| formula | symmetry | case | theory | remark | result |
|---|---|---|---|---|---|
| dissociation of adsorbed CH2CCHCH into adsorbed CH2CCHC and H on Rh(111) | - | - | harmonic transition-state theory on RPBE//rev-vdW-DF2 | - | log10 of the forward rate coefficient in s⁻¹ at 200 °C 8.1; log10 of the forward rate coefficient in s⁻¹ at 300 °C 8.9; log10 of the forward rate coefficient in s⁻¹ at 400 °C 9.5; lg(k_rev/s⁻¹) at 300 °C, site-normalised, unit coverages 8.4 |
| indium gallium zinc oxide | #160 | antimony at the gallium position, ordered structure, neutral charge state | HSE06 | its small supercell probably lowers the symmetry | nearest-neighbor Sb–O distance 2.06 Å; bond-stretching force constant k between Sb and its nearest O neighbor 9.8 eV/Å²; separation of antimony from its 2nd nearest neighbouring oxygen atom 2.11 Å; k_stretch(Sb–O) for the 2nd closest O atom to Sb 6.1 eV/Å²; 3rd shortest Sb–O interatomic distance 2.12 Å; Sb–O bond-stretching force constant k (3rd closest O atom) 4.1 eV/Å² |
| wurtzite-type AlN with magnesium substituted on 25% and titanium on 25% of the cation sites | - | σ = 0, single SQS configuration, Al24Mg12Ti12N48 | PBEsol | the same calculation in r2SCAN+rVV10 missed its lab check | ordinary component of the high-frequency dielectric tensor, E ⊥ c 5.73; optical dielectric constant along the c-axis 6.12 |
| clean (100)-oriented TiN surface | - | Si atom (bonded to 3 H and Si, and to N of the surface) of intact adsorbed Si2H6, surface coverage 0.86 nm⁻² | PBEsol ΔSCF on r²SCAN+rVV10 geometries | its lab check passed, but had no case like this | Si 2p3/2 binding energy (referenced to the Fermi level, calibrated to one measured line) 101.29 eV |
| an extra Cu atom in hydrogenated amorphous carbon (a-C:H) with 36% H | - | charge +1, mean over cells | r²SCAN+rVV10 on r²SCAN geometries | not checked against measurements; the glass is a bond-switching model | migration barrier over 10 Å from the lowest-energy site 2.17 eV |
| Os lattice-matched in-plane to an Re(0001) substrate | - | - | rev-vdW-DF2 | the same calculation in r2SCAN+rVV10 missed its lab check on wetting | energy per atom to add ML 1, referenced to strain-free bulk metal (negative if wetting) -0.14 eV; ΔE per atom for adding monolayer 2 from unstrained bulk metal 0.23 eV; ΔE per atom for adding monolayer 3 from unstrained bulk metal 0.00 eV; Δγ = (EML/sub − E_sub − N E_bulk)/A -0.34 J/m^2; mean adatom binding energy in the first ML, gas-phase atom reference (positive = bound) 8.85 eV; energy per atom for the first ML to go subsurface, under the outermost substrate layer 0.10 eV |
| aqueous cleavage of the Si-O bond of C8H24O4Si4 (SMILES C[Si]1(C)O[Si](C)(C)O[Si:1](C)(C)[O:2][Si](C)(C)O1, between its mapped atoms) by acid hydrolysis with H3O⁺ | - | 3 extra explicit H2O, [etchant] = 1 M, associative pathway | ωB97M-V/C-PCM//B3LYP-D4 | this method missed its lab check; a structure keeps a stray imaginary mode; probably too high, as the hydronium must stay beside the bond | activation free energy ΔG‡ from the isolated reactants to TS1 at 25 °C (H transfer with formation of the Si-O bond) 96.5 kJ mol⁻¹ |
| bare RuAl(110) | - | C atom (bonded to 3 H and Al, and to Ru of the surface) of intact adsorbed AlMe2Cl, coverage 1.00 per nm² | r²SCAN on r²SCAN+rVV10 geometries | at best metastable, as a reacted form is lower | ground-state q_Bader(C) -0.60 e; Q_Bader of C (final state, incl. core-hole charge) -1.30 e; Bader electrons gained by the adsorbate upon core-hole creation (overestimates the charge transfer) 0.57 |
| one Sn atom on free-standing monolayer 1H-MoS2 with two neighbouring S vacancies in the upper face | - | - | HSE06+rVV10 on r²SCAN+rVV10 geometries | the same calculation in r2SCAN+rVV10 missed its lab check | E_ads at the most favorable site, referenced to the isolated atom, positive for binding 3.79 eV; ETS − E_free atom for penetration through the sheet 1.56 eV; ΔE at the most stable site, relative to an adatom on the defect-free sheet -2.64 eV; energy at the through-sheet saddle point with respect to an adatom on the defect-free sheet 2.71 eV |
| silicon carbide | #186 | Sc_Si at the (4,1) SF on (0001), 4H structure, Zhdanov symbol written toward the silicon face, -1 charge state, energy zero at its cubic site in the bulk on the lower-energy side of the polar stacking fault | r²SCAN (VASP) | not checked against measurements; uncertain by about 0.005 eV from the potential step across the fault | relative energy of the site with local cubic stacking 0.3 Å from the fault midplane on the cation-face side 0.218 eV; site energy at 2.2 Å from the fault center toward the anion face (cubic stacking) 0.302 eV; E_site at d = 2.8 Å from the fault center (cation-face side, hexagonal layer) 0.157 eV; site energy at 4.7 Å from the fault center toward the anion face (cubic stacking) 0.089 eV; E_site at d = 10.4 Å from the fault center (cation-face side, hexagonal layer) 0.257 eV |
| otherwise Cl-terminated Si(001)-(2×1) | - | reaction GeCl2(g) → GeCl2* (addition to dangling bonds; the Ge atom bridges the two sites) at the two atoms of one dimer (bare Ge and bare Ge), 2.36 nm² slab cell | RPBE//r²SCAN+rVV10 | not checked against measurements; one of the step's bonds has already formed | E_ads before reaction (negative = bound) 0.02 eV |
| β-Si3N4(0001) with 6.0 NH2 and 6.0 NH per nm² | - | surface N atom (bonded to 2 H, and to Si of the adsorbate; accepting an H bond from N, donating an H bond to N; 0.9 Å above the adsorbate-free surface's top heavy atom) beside reacted SiCl2 (turned into Cl2H2NSi (with NH2 from the slab, on Si)), coverage 0.67 per nm² | r²SCAN+rVV10 | other products may be lower | bond distance R(N–H) 1.01 Å; N–Si(ads) bond length 1.71 Å; hydrogen-bond distance to the H of the donor N–H group 2.22 Å; donated H-bond length (H···N) 2.34 Å |
| the gas-phase ion-pair formation e⁻ + AlH2(NEtMe2) → AlH(NEtMe2)⁺ + H⁻ + e⁻ | - | - | B2GP-PLYP-D3(BJ)//ωB97X-D3(BJ) | not checked against measurements | minimum energy thermochemically required for the reaction at 0 K 7.95 eV |
| bare W(110) surface | - | F atom (in F5Mo; bonded to Mo) of the adsorbed product of the step MoF6 → MoF5* + F*, surface coverage 0.88 nm⁻² | RPBE ΔSCF on r²SCAN+rVV10 geometries | its lab check passed, but had no case like this; the product may have lower forms | F 1s binding energy (referenced to the Fermi level, calibrated to one measured line) 682.65 eV |
| Ir(cod) adsorbed on Ir(111) | - | cod: 1,5-cyclooctadiene | rev-vdW-DF2 | this method missed its lab check | formation energy w.r.t. Ir(s) + CH4(g) + H2(g) 6.56 eV |
| gaseous AlCl2(StBu) | - | - | PBE0-D3(BJ) | - | interatomic distance between the central aluminum atom and the chlorine atom of the ligand 2.089 Å; interatomic distance between the central aluminum atom and the sulfur atom of the ligand 2.148 Å; central Al atomic charge from intrinsic atomic orbitals 0.91 e; q(Al) of the central atom from Bader analysis 2.34 e |
| an O vacancy near the interface of amorphous Al2O3 on amorphous InGaZnO4 | - | 5.1 Å into the amorphous Al2O3 from interface 2, total charge +1, reaction: H in the O vacancy → the vacancy + H on a nearby anion | HSE06 + transition-state theory with a kT/h prefactor | one path at one site in one model; not checked against measurements | common logarithm of the forward rate coefficient in s⁻¹, with zero-point correction, at 125 °C -10.5; common logarithm of the forward rate coefficient in s⁻¹, with zero-point correction, at 400 °C -0.7; log10 k_−1 (k_−1 in s⁻¹, reverse step, ZPE-corrected) at 125 °C 9.4; log10 k_−1 (k_−1 in s⁻¹, reverse step, ZPE-corrected) at 400 °C 11.1 |
| D019 WIr3 | P63/mmc | r2SCAN structure | PBEsol | - | ballistic-limit conductance per cross-sectional area, current crossing the (0001) plane 0.737 ×10¹⁵ S/m²; ballistic-limit conductance per cross-sectional area, current crossing the (10-10) plane 0.652 ×10¹⁵ S/m²; ballistic-limit conductance per cross-sectional area, current crossing the (11-20) plane 0.646 ×10¹⁵ S/m²; ballistic-limit conductance per cross-sectional area, current crossing the (10-11) plane 0.779 ×10¹⁵ S/m² |
| one Ta atom on free-standing pristine monolayer GaS | - | - | RPBE on r²SCAN+rVV10 geometries | the same calculation in r2SCAN+rVV10 missed its lab check | ETS − E_free atom for penetration through the sheet -1.95 eV |
| gas-phase reaction SiH2Me2 → SiHMe + CH4 | - | - | ωB97M-V//PBE0-D3(BJ) | - | heat of reaction at 298 K (ΔH, negative if exothermic) 218.8 kJ mol⁻¹; G(products) − G(reactants) at 298 K and 1 bar 174 kJ mol⁻¹; G(products) − G(reactants) at 500 K and 1 bar 144 kJ mol⁻¹; G(products) − G(reactants) at 700 K and 1 bar 115 kJ mol⁻¹ |
| niobium disilicide | #180 | interstitial niobium | PBEsol | not checked against measurements | effective E_f of the defect in stoichiometric material at 300 °C 5.88 eV |
| MeSH adsorbed on Si(100)-(2×1), with one OH and one H on each dimer, and every OH on the same side of the row | - | coverage 0.85 per nm², intact | r²SCAN+rVV10 | - | Bader charge on the adsorbate (net, positive for electron loss) 0.05 e; E_vac(after adsorption) − E_vac(before adsorption) 0.16 eV |
| CrB-type vanadium monoboride | - | - | r2SCAN | not checked against measurements | (ħω_p,a)² 12.3 eV²; (ħω_p,b)² 19.9 eV²; cc component of the squared intraband plasma frequency, (ħω_p,cc)² 19.5 eV² |
| alpha-GeTe | R3m | interstitial C | DD-RSH-CAM | - | nearest-neighbor C-Ge distance (charge state -2) 2.02 Å |
| bare C54-phase TiSi2(001) | - | C atom (bonded to 2 H, C and Ga; one of 2 alike) of intact adsorbed GaEt3, surface coverage 0.64 nm⁻² | PBEsol ΔSCF on r²SCAN+rVV10 geometries | its lab check passed, but had no case like this; the thin slab distorts; the surface is metastable, as it has a lower form; at best metastable, as a reacted form is lower | C 1s binding energy (referenced to the Fermi level, calibrated to one measured line) 283.91 eV |
| gas-phase dissociative ionization e⁻ + Mg(NEtMe)(OH) → Mg(OH) + NEtMe⁺ (rearranged) + 2 e⁻ | - | - | r²SCAN-D4//ωB97X-D3(BJ) | not checked against measurements | minimum energy thermochemically required for the reaction at 0 K 8.01 eV |
| 0°-aligned heterobilayer with a WSe2 bottom layer, a MoSe2 top layer and the stacking sequence AbA CaC | - | notation starts at the bottom, capitals mark anions, common in-plane lattice imposed, charge added by symmetric dual gating, carriers thermalized at 300 K, structure kept fixed | rev-vdW-DF2 with spin-orbit coupling | not checked against measurements | layer-resolved hole fraction (layer 1 from the bottom, nh = 3×10¹³ cm⁻²) 0.83; layer-resolved hole fraction (layer 2 from the bottom, nh = 3×10¹³ cm⁻²) 0.17; layer-resolved hole fraction (layer 1 from the bottom, nh = 1×10¹³ cm⁻²) 0.97; layer-resolved hole fraction (layer 2 from the bottom, nh = 1×10¹³ cm⁻²) 0.03; layer-resolved hole fraction (layer 1 from the bottom, nh = 0.3×10¹³ cm⁻²) 0.98; layer-resolved hole fraction (layer 2 from the bottom, nh = 0.3×10¹³ cm⁻²) 0.02 |
| GaN | P63mc | wurtzite structure, in biaxial tension in (10-10), equal strains in the plane, free along its normal | r2SCAN | - | strain energy Es at biaxial strain ε = 12% 330.1 meV per atom |
| corundum (alumina) | - | gold interstitial defect, total spin moment of 0 μB in the +1 charge state and 1 μB in the 0 charge state, with a metastable structure in the 0 charge state | r2SCAN | one charge is never the lowest (negative U); it has rearranged away from the named sites | mass-weighted structural difference ΔQ = (Σ mi ΔR_i²)^½ between charge states +1 and 0 4.63 amu^½ Å; largest atom displacement on changing charge state, +1/0 0.43 Å |
| a single Mo adatom on Cu(100) with Mg in a quarter of its top layer | - | - | transition-state theory on PBEsol with r²SCAN+rVV10's prefactor | not checked against measurements; the adatom is metastable, as it's lower once it enters or rearranges the surface; the added element's arrangement is assumed | jump rate per path along the easiest diffusion direction at 25 °C 9.8 s⁻¹; jump rate per path along the easiest diffusion direction at 100 °C 2000 s⁻¹; jump rate per path along the easiest diffusion direction at 250 °C 840000 s⁻¹; jump rate per path along the easiest diffusion direction at 400 °C 2.4e+07 s⁻¹ |
| the reaction SiClI3* → SiClI2* + I* on Si-terminated TiSi(210) (axes b < c < a) | - | - | harmonic transition-state theory on rev-vdW-DF2 | this method missed its lab check on barriers; an adsorbate has partly split; it probably has a faster way to split | log10 of the forward rate coefficient in s⁻¹ at 200 °C 10.8; log10 of the forward rate coefficient in s⁻¹ at 300 °C 11.0; log10 of the forward rate coefficient in s⁻¹ at 400 °C 11.2 |
| a regular O atom near the interface of amorphous Al2O3 on amorphous InGa3Zn2O8 | - | 3.9 Å into the amorphous InGa3Zn2O8 from interface 2, total charge +1, reaction: O-H → H on another O, sought towards the channel's middle | r2SCAN | one path at one site in one model; only H's modes are counted; not checked against measurements | ZPE(TS) − ZPE(initial state), H isotope -0.152 eV; zero-point energy contribution to the forward reaction barrier for deuterium -0.108 eV; zero-point energy correction to the reverse barrier for hydrogen -0.123 eV; ΔZPE of the reverse barrier with deuterium -0.087 eV; change in reaction energy due to zero-point energy, for hydrogen -0.029 eV; ΔE_ZPE (reaction, D) -0.020 eV |